{"compound": "delafossite silver aluminate", "space_group": "R-3m", "system": "p-type conduction", "method": "PBEsol on HSE06 bands", "remark": "The mobility isn't shown to be converged with the carriers' mesh of wavevectors; The power factor isn't converged with the carriers' mesh of wavevectors", "conductivity effective mass along a at 300 K [m₀]": 1.2, "inertial (conductivity) effective mass parallel to c at 300 K [m₀]": 1.4}